Simulation summary

We ran HSE06 on Bi1 S4 Sc2 [#12] and found that its E_form is -1.51 eV/atom.
When As1 At1 Cd2 [#122] is calculated with HSE06, the E_form is -0.49 eV/atom.
We ran r²SCAN+SOC on Ga2 S1 Te2 [#9] (remark: doubtful: it includes the strain energy of another functional's geometry) and found that its E_form is -0.52 eV/atom.
When Cu1 Ru4 Ti3 [#166] is calculated with OFR2 (remark: doubtful: it includes the strain energy of another functional's geometry), the E_form is -0.49 eV/atom.